ZrTiSi4 (space group F222), -0.8% biaxial strain in the (010) plane by r2SCAN -> maximum distance from Si to its first-shell neighbors 3.309 angstrom, strain component in the direction normal to (010) 0.192 %
monoclinic ordered TiSi0.5Ge0.5 (space group C2/m, No. 12), under biaxial strain of -2.4% in the (001) plane by PBEsol -> maximum distance from Si to its first-shell neighbors 3.125 angstrom, strain component in the direction normal to (001) 3.273 %
orthorhombic PtSi (space group Pnma, No. 62), under biaxial strain of -1.2% in the (001) plane by PBE -> maximum distance from Si to its first-shell neighbors 2.859 angstrom, strain component in the direction normal to (001) 1.181 %
orthorhombic GeSi2O6 (space group C222, No. 21), under biaxial strain of +1.6% in the (010) plane by PBEsol -> maximum distance from Si to its first-shell neighbors 1.633 angstrom, strain component in the direction normal to (010) -2.067 %
monoclinic NiPdTi2Si4 (space group Pm, No. 6), pressurized to 3 GPa by PBEsol -> maximum distance from Si to its first-shell neighbors 2.876 angstrom, relative volume change -1.891 %
orthorhombic PbHgLa2Si2 (space group Imm2, No. 44), -0.75% [100] uniaxial strain by PBEsol -> maximum distance from Si to its first-shell neighbors 2.641 angstrom, average transverse strain 0.243 %
SnSiO4 (space group P2), -1.2% biaxial strain in the (100) plane by PBEsol -> maximum distance from Si to its first-shell neighbors 1.652 angstrom, strain component in the direction normal to (100) 0.825 %
Zr2VRu3Si3 (space group Amm2) by PBEsol -> maximum distance from Si to its first-shell neighbors 2.764 angstrom